Relaxed structures from a DFT study of a Si vacancy near the interface of SiO2 on Si0.75Ge0.25(110) strained to Si

They can include metastable forms and reference structures, such as a clean host or a free molecule. Learned potentials proposed many of the starting structures, and made any amorphous part.

A periodic cell (Ge24H6O73Si127), relaxed in HSE06:
230
Lattice="10.8886 0 0 0 11.5491 0 -0.1192 0.8476 31.2664" pbc="T T T"
Si 1.515 0.31 0.617
Si 1.509 4.071 0.559
Si 7.984 6.082 0.647
Si 1.479 7.896 0.646
Si 7.946 2.171 0.673
Si 2.863 6.021 0.671
Si 2.748 9.874 0.707
Si 2.906 2.195 0.81
Si 6.731 8.041 0.842
Si 8.087 9.947 0.806
Si 6.651 0.226 0.895
Si 6.698 4.143 0.851
Si 0.023 0.307 2.494
Si 9.521 2.209 2.464
Si 0.032 4.129 2.461
Si 9.518 6.034 2.465
Ge 0.04 7.957 2.567
Si 9.564 9.93 2.608
Si 4.033 6.056 2.701
Si 4.007 9.91 2.692
Si 5.361 0.251 2.806
Si 4.067 2.184 2.805
Ge 5.409 4.135 2.81
Ge 5.41 7.999 2.787
Si 1.258 0.281 4.524
Si 8.181 2.206 4.453
Si 1.308 4.178 4.48
Si 8.226 6.058 4.481
Si 6.813 0.301 4.618
Ge 2.626 2.213 4.647
Si 6.884 4.145 4.636
Si 2.686 6.064 4.59
Si 1.322 7.959 4.603
Ge 2.665 9.916 4.628
Ge 8.21 9.915 4.587
Si 6.85 7.957 4.653
Si 9.527 6.113 6.443
Si -0.013 0.263 6.486
Ge 9.496 2.189 6.455
Ge 0.005 4.172 6.479
Si 5.498 4.168 6.516
Si 4.112 6.066 6.47
Si -0.001 8.004 6.535
Si 5.461 7.994 6.541
Si 4.115 9.92 6.54
Si 5.487 0.278 6.55
Ge 4.108 2.23 6.573
Si 9.54 9.91 6.56
Ge 1.382 0.293 8.437
Si 8.156 2.217 8.434
Si 6.812 4.132 8.432
Ge 2.746 6.081 8.429
Ge 8.153 6.098 8.392
Si 1.373 8.03 8.449
Si 6.826 0.295 8.468
Si 2.737 2.246 8.508
Si 1.372 4.133 8.454
Si 6.778 8.041 8.485
Si 2.774 9.903 8.471
Si 8.176 9.929 8.471
Si 9.534 2.217 10.343
Si 0.004 0.304 10.399
Ge 5.455 0.296 10.427
Si 4.058 2.234 10.43
Si 0.02 4.121 10.371
Ge 5.451 4.165 10.373
Si 4.117 6.128 10.366
Ge 9.587 6.106 10.357
Si 5.465 8.03 10.428
Si 0.053 8.068 10.399
Si 4.071 9.904 10.433
Si 9.547 9.939 10.381
Si 2.714 2.238 12.344
Si 8.177 2.225 12.255
Si 6.85 4.132 12.282
Si 1.357 4.151 12.302
Ge 2.7 6.12 12.267
Ge 8.182 6.11 12.337
Si 1.375 11.863 12.325
Si 6.772 8.036 12.378
Si 1.359 8.08 12.363
Ge 8.232 9.911 12.375
Si 2.747 9.963 12.378
Si 6.838 11.859 12.382
Si 5.475 4.146 14.142
Si 4.094 2.242 14.239
Ge 9.532 2.314 14.207
Si 0.047 4.225 14.243
Ge 4.155 6.132 14.193
Si 9.583 6.138 14.265
Si 4.1 9.967 14.325
Ge 0.008 11.847 14.299
Si 5.456 11.899 14.287
Si 0.11 7.986 14.358
Si 5.518 8.085 14.362
Si 9.568 9.876 14.378
Si 1.47 4.111 16.117
Si 6.728 4.331 16.08
Ge 8.095 6.27 16.117
Si 2.785 2.174 16.188
Ge 8.166 2.386 16.206
Si 2.66 9.919 16.24
Si 8.066 9.903 16.188
Si 6.862 11.917 16.175
Si 3.031 5.842 16.259
Si 1.318 11.894 16.312
Ge 1.493 7.826 16.414
Si 6.541 8.13 16.474
Si 4.892 4.784 17.485
Si 4.209 2.542 18.032
Si 9.529 6.022 17.996
Si 5.568 0.559 18.111
Si 0.265 4.302 18.097
Si 9.418 10.011 18.083
Si 3.741 10.666 18.141
Si 9.585 2.505 18.156
Si 10.728 8.02 18.201
Si 10.752 11.939 18.229
O 8.37 2.936 19.218
H 3.359 2.475 19.258
O 8.524 5.655 19.264
O 1.316 4.484 19.382
O 8.537 10.089 19.481
O 6.373 11.665 19.466
Si 5.278 5.545 19.621
O 3.053 10.679 19.604
O 0.696 11.757 19.649
Si 7.995 4.313 19.995
O 5.744 7.052 20.039
O 6.397 4.492 20.215
O 3.771 5.341 20.174
Si 7.336 10.707 20.348
Si 0.546 7.917 20.416
Si 2.199 5.247 20.512
Si 1.685 10.833 20.525
O 1.617 6.731 20.716
O 1.183 9.348 20.829
O 6.546 9.431 20.962
H 10.255 7.703 21.273
Si 5.956 7.976 21.344
O 8.785 4.179 21.382
O 7.916 11.693 21.491
O 2.169 4.427 21.907
O 1.865 11.52 21.955
O 4.532 8.23 22.076
O 6.872 7.164 22.422
O 4.777 3.976 22.572
O 3.015 2.071 22.739
Si 7.572 0.798 22.927
O 6.495 1.999 22.853
Si 3.205 3.664 22.869
Si 8.799 4.636 22.911
O 9.166 6.218 23.043
Si 1.97 0.953 23.23
Si 6.014 3.414 23.469
O 7.308 4.383 23.517
O 8.908 1.327 23.638
O 9.931 3.768 23.639
Si 8.033 7.262 23.556
O 0.584 1.645 23.679
Si 4.368 8.329 23.678
O 8.305 8.864 23.703
O 6.907 11.175 23.791
O 3.095 9.226 24.043
Si 10.09 2.262 24.205
O 4.097 6.842 24.276
O 5.723 8.954 24.316
O 2.914 4.035 24.421
Si 7.133 9.734 24.446
O 2.544 11.709 24.515
O 5.402 3.294 24.978
H 0.281 9.12 25.015
O 0.695 9.981 24.96
Si 2.29 10.203 25.049
O 7.807 6.792 25.103
Si 3.987 3.78 25.616
O 9.976 2.394 25.819
Si 3.635 6.656 25.82
O 2.029 6.86 25.948
O 7.532 9.977 25.987
O 10.303 7.079 26.122
Si 8.82 6.415 26.315
O 9.051 4.817 26.365
O 4.111 5.211 26.37
H 6.569 0.74 26.517
O 3.43 2.636 26.593
O 4.372 7.836 26.625
O 2.845 9.991 26.558
Si 9.423 3.368 26.986
Si 0.794 6.979 26.976
Si 6.721 10.93 27.032
Si 4.058 9.255 27.332
O 5.284 10.271 27.272
O 8.092 2.77 27.684
O 8.179 7.007 27.667
O 1.431 1.284 27.782
O 0.966 8.28 27.899
Si 2.703 2.257 27.972
O 0.811 5.738 27.974
O 10.489 3.512 28.197
O 7.494 10.945 28.446
O 9.905 12.04 28.547
O 2.185 3.619 28.682
O 9.671 9.451 28.73
Si 0.779 4.399 28.843
O 3.742 1.465 28.925
O 3.838 8.847 28.884
Si 7.438 3.354 29.041
O 7.381 4.948 28.954
Si 7.444 6.543 29.02
Si 0.58 12.113 28.951
O 5.915 2.853 29.125
O 5.943 7.149 29.092
Si 0.342 9.18 29.067
O 1.124 10.597 29.116
Si 8.945 10.851 29.096
Si 4.78 7.968 29.871
Si 4.803 2.071 29.977
O 8.306 2.917 30.345
O 8.336 6.973 30.311
O 0.715 1.319 30.379
O 0.547 4.765 30.399
O 0.474 8.525 30.533
O 3.814 6.947 30.673
O 8.86 10.952 30.698
O 5.529 0.922 30.841
H 3.575 10.744 30.837
O 5.527 8.99 30.869
O 4.001 3.073 30.952
H 5.619 5.026 30.99

A periodic cell (Ge48H12O146Si255, charge +2), relaxed in HSE06:
461
Lattice="10.8886 11.5491 0 -10.8886 11.5491 0 -0.1192 0.8476 31.2664" pbc="T T T"
Si 1.493 4.069 0.562
Si -2.919 6.08 0.643
Si -9.382 11.861 0.624
Si 1.494 11.864 0.641
Si 1.513 15.644 0.569
Si 2.846 6.019 0.674
Si 1.464 7.893 0.655
Si -8.15 9.876 0.72
Si 2.724 9.875 0.717
Si -2.957 13.721 0.681
Si 7.932 13.711 0.657
Si -2.925 17.629 0.655
Si 2.864 17.585 0.692
Si 1.471 19.45 0.661
Si 6.711 8.038 0.849
Si -2.823 9.941 0.824
Si 8.069 9.942 0.802
Si -7.993 13.747 0.817
Si 2.894 13.747 0.796
Si -4.174 8.034 0.857
Si -4.25 11.775 0.909
Si 6.627 11.769 0.865
Si -4.208 15.69 0.861
Si 6.689 15.686 0.851
Si 0.004 0.301 2.499
Si -1.391 2.2 2.467
Si 0.01 4.12 2.465
Si -1.393 6.025 2.474
Si 0.004 11.852 2.519
Si -1.38 13.756 2.475
Si 0.022 15.675 2.468
Si -1.386 17.577 2.47
Ge 0.019 7.949 2.578
Si -1.341 9.923 2.625
Ge 0.02 19.504 2.574
Si -1.346 21.475 2.611
Si 4.016 6.046 2.707
Si -6.894 9.902 2.708
Si 3.986 9.903 2.701
Si 4.033 17.598 2.722
Ge -5.49 7.995 2.809
Ge 5.387 7.993 2.794
Si -5.544 11.795 2.82
Si 5.343 11.793 2.791
Si -6.839 13.725 2.817
Si 4.054 13.729 2.799
Ge -5.498 15.676 2.819
Ge 5.407 15.675 2.822
Si 1.283 4.163 4.486
Si -2.683 6.047 4.498
Si -9.653 11.817 4.532
Si 1.241 11.821 4.545
Si -2.724 13.746 4.464
Si 8.159 13.743 4.463
Si 1.295 15.716 4.49
Si -2.683 17.597 4.484
Si 2.663 6.05 4.594
Si 1.301 7.945 4.615
Ge -8.242 9.905 4.642
Ge -2.695 9.906 4.606
Ge 2.644 9.903 4.64
Ge 8.186 9.907 4.587
Si -4.091 11.84 4.631
Si 6.787 11.839 4.614
Ge 2.614 13.751 4.649
Si -4.023 15.684 4.645
Si 2.674 17.601 4.607
Si 1.307 19.495 4.609
Si -4.054 7.948 4.679
Si 6.83 7.946 4.66
Ge -8.287 13.749 4.653
Si 6.865 15.682 4.664
Si -1.38 17.645 6.442
Si -0.037 0.244 6.493
Ge -1.419 2.169 6.469
Ge -0.021 4.152 6.486
Si 4.086 6.045 6.477
Si -1.385 6.093 6.463
Si 5.433 7.974 6.546
Si -0.032 11.795 6.507
Ge -1.411 13.722 6.467
Si -5.417 15.697 6.52
Ge -0.013 15.705 6.487
Si 4.093 17.599 6.499
Si -0.02 19.534 6.54
Si -5.446 7.978 6.571
Si -0.024 7.984 6.55
Si -6.794 9.904 6.558
Si -1.368 9.893 6.582
Si 4.091 9.903 6.556
Si -5.421 11.81 6.561
Si 5.462 11.81 6.552
Ge -6.805 13.758 6.578
Ge 4.086 13.762 6.585
Si 5.477 15.7 6.553
Si -1.37 21.44 6.559
Ge -2.76 6.073 8.416
Ge 2.714 6.057 8.433
Ge -9.532 11.821 8.444
Si -2.752 13.743 8.445
Si -4.102 15.654 8.434
Ge -2.763 17.62 8.385
Si 1.342 4.108 8.462
Si -4.131 8.017 8.521
Si 1.343 8.005 8.47
Si 6.758 8.017 8.486
Si -8.137 9.882 8.489
Si -2.734 9.905 8.495
Si 2.745 9.879 8.487
Si 8.15 9.906 8.467
Si -4.082 11.821 8.479
Ge 1.359 11.822 8.462
Si 6.801 11.823 8.473
Si 8.13 13.745 8.454
Si -8.177 13.772 8.513
Si 2.713 13.778 8.524
Si 1.351 15.666 8.464
Si 6.785 15.659 8.484
Ge 2.73 17.61 8.465
Si 1.353 19.557 8.455
Ge -1.316 17.625 10.337
Si -1.394 2.196 10.372
Si -0.01 4.093 10.383
Ge -1.335 6.074 10.388
Si 4.082 6.09 10.373
Si 0.024 8.036 10.424
Si 5.417 7.997 10.419
Si -1.368 9.909 10.411
Si -10.914 11.832 10.406
Ge -5.456 11.811 10.434
Si -0.022 11.824 10.424
Ge 5.414 11.827 10.425
Si -6.86 13.745 10.434
Si -1.376 13.739 10.357
Si 0.004 15.639 10.386
Ge -5.472 15.678 10.37
Ge 5.431 15.686 10.449
Si 4.096 17.649 10.418
Si 0.034 19.587 10.405
Si -1.361 21.464 10.368
Si -5.441 7.998 10.476
Si -6.835 9.87 10.451
Si 4.035 9.882 10.456
Si 4.026 13.763 10.453
Si 1.323 4.108 12.312
Ge 2.654 6.085 12.268
Si 6.781 8.004 12.336
Ge 8.168 9.927 12.334
Si -9.525 11.812 12.313
Si -8.201 13.748 12.349
Si -2.736 13.734 12.265
Si 8.148 13.764 12.303
Si -4.071 15.635 12.272
Si 1.347 15.661 12.316
Ge -2.732 17.603 12.314
Ge 2.697 17.628 12.339
Ge -2.735 6.071 12.38
Si -4.134 8 12.439
Si 1.316 8.044 12.399
Si -8.154 9.916 12.398
Ge -2.68 9.882 12.411
Si 2.7 9.935 12.402
Si -4.079 11.822 12.392
Si 1.334 11.839 12.361
Si 6.784 11.864 12.381
Si 2.695 13.749 12.378
Si 6.796 15.66 12.402
Si 1.34 19.591 12.366
Si -5.443 15.626 14.128
Ge -1.339 2.245 14.223
Ge 4.096 6.033 14.204
Si 5.353 8.052 14.248
Si -6.825 13.729 14.241
Ge -1.413 13.819 14.237
Si -1.266 17.621 14.18
Si 0.036 4.183 14.266
Si -1.331 6.083 14.302
Si -5.46 11.838 14.288
Ge -0.024 11.822 14.346
Si 5.432 11.887 14.31
Si 4.051 13.764 14.3
Si 5.445 15.649 14.321
Si 0.048 15.69 14.259
Ge 4.102 17.629 14.334
Si 0.022 19.553 14.317
Si -1.357 21.43 14.284
Ge 0.048 23.362 14.31
Si 0.072 7.942 14.404
Si -5.446 8.044 14.401
Si -1.347 9.837 14.422
Si -6.84 9.931 14.375
Si 4.032 9.994 14.368
Si 7.045 8.06 15.793
Si 1.492 4.083 16.106
Si -4.249 15.772 16.093
Ge -2.721 17.578 16.069
Ge -2.75 6.096 16.216
Si 8.154 10.021 16.214
Si -4.144 11.865 16.223
Si 6.813 11.918 16.212
Si -8.114 13.691 16.192
Ge -2.8 13.844 16.227
Si 1.412 15.66 16.179
Si 6.785 15.689 16.239
Si 3.025 5.818 16.3
Si -2.806 9.94 16.268
Si 2.583 9.916 16.28
Si -9.526 11.835 16.306
Si 2.763 13.741 16.258
Ge 8.291 13.826 16.28
Si 2.725 17.581 16.27
Ge 1.332 19.533 16.343
Si -4.182 8.043 16.401
Si -8.153 9.939 16.366
Si 1.268 11.92 16.373
Ge 1.45 7.793 16.46
Si -6.032 16.244 17.551
Si -1.399 17.555 18.024
Si 0.351 4.266 18.106
Si -1.291 5.952 18.076
Si -6.743 13.991 18.076
Si 0.116 15.768 18.098
Si -1.431 21.543 18.146
Si -1.116 2.399 18.211
Si -1.49 9.991 18.186
Si 3.668 10.582 18.211
Si 5.544 11.921 18.178
Si -5.425 11.973 18.187
Si 4.139 13.831 18.18
Si -1.425 13.993 18.182
Si 5.493 15.753 18.196
Si 4.03 17.604 18.211
Si -0.208 19.548 18.215
Si -0.178 7.996 18.276
Si -0.184 11.929 18.293
Si 0 23.4 18.25
Si -5.602 8.033 18.376
Si -6.868 10.105 18.372
O -2.452 17.187 19.24
H -7.632 13.999 19.272
O -2.594 14.47 19.26
O -2.194 2.78 19.395
O 1.36 4.495 19.407
O -2.215 5.513 19.368
H 3.263 13.748 19.384
O 8.527 10.104 19.49
O 6.371 11.633 19.541
O -4.429 11.792 19.484
O 6.439 15.684 19.539
O 1.027 15.894 19.473
O -2.383 10.099 19.57
O -10.018 11.604 19.618
O 3.105 17.51 19.561
O 2.967 10.643 19.651
O 0.648 11.776 19.71
Si -5.609 17.088 19.663
O -4.812 7.725 19.803
O -7.732 10.358 19.758
Si -2.884 4.151 19.932
O 5.755 7.066 20.018
Si -2.924 15.853 20.041
O 3.773 5.382 20.207
O -4.514 16.043 20.291
Si 7.355 10.69 20.419
Si -3.483 10.901 20.446
Si 1.897 16.885 20.424
Si 0.518 7.907 20.499
Si 0.282 19.489 20.505
Si 2.209 5.26 20.565
Si -9.102 10.672 20.579
Si 1.616 10.842 20.599
O 1.613 6.74 20.769
O 1.095 9.365 20.909
O 1.118 20.8 20.932
O 6.566 9.402 20.988
O 0.994 18.105 20.968
H -1.037 19.549 21.158
H -0.668 7.656 21.332
Si -4.792 8.239 21.336
O -4.289 9.778 21.28
Si 5.959 7.954 21.365
O -2.08 15.761 21.393
O -2.651 4.145 21.495
O 7.942 11.67 21.547
O -2.814 11.936 21.486
O 2.464 16.064 21.674
O 2.192 4.429 21.944
O -6.265 8.24 22.015
O -8.962 11.442 21.973
O 1.848 11.552 21.997
O 4.53 8.212 22.079
O -3.888 7.271 22.285
O -4.015 18.682 22.427
O 3.055 13.673 22.63
O -6.088 15.523 22.612
O 4.917 15.527 22.554
O -7.86 13.604 22.695
Si 3.325 15.261 22.755
O 6.559 13.54 22.927
O -4.34 13.584 22.942
Si -7.66 15.188 22.892
Si -2.053 16.224 22.928
Si -2.209 4.584 22.964
O -1.742 6.142 23.03
Si 7.593 12.31 22.995
Si -3.208 12.436 22.977
O -1.698 17.808 23.04
Si -8.886 12.475 23.212
Si 2.035 12.58 23.233
O -0.992 3.666 23.454
Si -2.799 7.287 23.506
Si -4.842 15.002 23.525
O -3.544 15.973 23.536
O 0.607 1.617 23.637
Si -6.438 8.355 23.625
Si 6.041 14.928 23.57
Si -2.852 18.82 23.562
Si 4.354 8.328 23.686
O -2.466 8.876 23.684
O 8.943 12.761 23.725
O -1.892 12.958 23.718
O 0.679 13.297 23.724
O -0.897 15.388 23.654
O -2.598 20.424 23.688
O -3.573 4.344 23.817
O 6.857 11.148 23.809
O -3.828 11.198 23.77
O -7.684 9.283 23.999
O 3.109 9.27 24.034
Si -0.776 2.228 24.17
O -5.059 8.963 24.233
O 4.135 18.43 24.23
O 4.047 6.847 24.276
O 5.723 8.911 24.326
Si -0.708 13.898 24.257
O 2.921 15.645 24.279
O 2.923 3.984 24.442
Si -3.651 9.747 24.414
Si 7.119 9.713 24.465
O -8.313 11.73 24.525
O 2.653 11.781 24.494
O 0.734 10.128 24.917
H 0.363 20.628 24.929
O 0.758 21.497 24.867
Si -8.544 10.205 25.015
Si 2.336 10.283 25.035
O 5.297 14.757 25.005
O -5.453 14.905 25.032
O -3.071 6.846 25.059
H 0.28 9.297 25.055
O -3.072 18.362 25.11
Si -6.894 15.339 25.65
Si 3.887 15.345 25.559
O -0.871 2.472 25.771
Si 3.598 6.672 25.827
Si 3.635 18.241 25.765
O 1.994 6.876 25.947
O -0.822 14.03 25.866
O 2.031 18.484 25.889
O -3.308 9.968 25.972
O 7.533 9.955 26
O -0.607 7.127 26.14
O -0.584 18.659 26.137
O -1.838 4.859 26.332
Si -2.089 6.456 26.295
O 4.053 16.774 26.303
Si -2.066 17.997 26.332
O 4.072 5.231 26.386
O -1.84 16.401 26.385
O -8.036 9.972 26.535
H -4.263 12.283 26.496
H 6.597 12.28 26.527
O 3.23 14.25 26.525
O -6.49 7.834 26.598
O 4.339 7.856 26.62
O 2.855 10.04 26.55
O -7.429 14.188 26.628
Si -1.456 3.412 26.952
Si 0.773 7.013 26.988
Si -4.14 10.918 27.006
Si 6.731 10.919 27.044
Si -1.452 14.967 27.024
Si 0.817 18.556 26.954
O -5.59 10.276 27.205
Si -6.809 9.255 27.305
Si 4.048 9.276 27.335
O 5.29 10.272 27.28
O -2.756 7.023 27.646
O -2.787 14.338 27.689
O 8.108 14.345 27.655
O -2.723 18.58 27.681
O 1.384 12.849 27.822
O -9.466 12.852 27.793
O 0.97 8.325 27.893
O 0.881 17.286 27.914
O 0.991 19.832 27.911
O 0.8 5.787 28.005
Si -8.192 13.82 27.99
Si 2.65 13.833 27.962
O -0.399 3.549 28.171
O -0.424 15.128 28.262
O -3.413 10.915 28.446
O 7.499 10.928 28.46
O -1.018 12.042 28.576
O 9.903 12.039 28.558
O 2.179 3.644 28.682
O -1.226 9.448 28.745
O 2.17 15.17 28.742
O -1.201 20.997 28.734
Si 0.773 4.426 28.841
O 3.761 13.054 28.843
O -7.023 8.863 28.862
O 3.823 8.864 28.886
Si 0.79 15.999 28.858
O -3.484 4.955 28.964
Si -3.453 6.551 29.016
Si -10.31 12.119 28.958
Si 0.541 12.126 28.989
O -7.171 13.021 28.958
Si -3.459 14.91 29.045
Si 7.456 14.909 29.025
O -3.529 16.505 28.959
Si -3.464 18.101 29.025
O -4.959 7.136 29.108
Si 0.335 9.192 29.081
Si -1.968 10.839 29.11
Si 8.953 10.841 29.104
O -4.978 14.394 29.13
O 5.93 14.417 29.118
O -4.965 18.707 29.096
Si 0.359 20.734 29.072
O 1.133 22.155 29.124
O 1.101 10.616 29.159
Si -6.114 7.977 29.871
Si 4.759 7.976 29.872
Si 4.799 13.627 29.937
Si -6.092 13.624 29.991
O -2.564 6.992 30.31
O 8.312 14.46 30.336
O -2.575 18.526 30.322
O 0.532 4.762 30.405
O -10.182 12.871 30.389
O 0.668 12.878 30.419
O -2.597 14.477 30.356
O 0.559 16.412 30.402
O 0.468 8.515 30.539
O 0.485 20.077 30.54
O 3.79 6.955 30.673
O -2.06 10.936 30.713
O 8.863 10.934 30.709
O 3.791 18.522 30.678
O 5.513 12.468 30.804
O -5.372 8.992 30.882
O 5.501 8.989 30.884
H -7.315 10.739 30.857
H 3.559 10.752 30.855
O -5.371 12.473 30.857
O 3.984 14.6 30.935
O -6.886 14.631 30.973
H -5.288 16.576 31.001
H 5.587 16.572 31.009
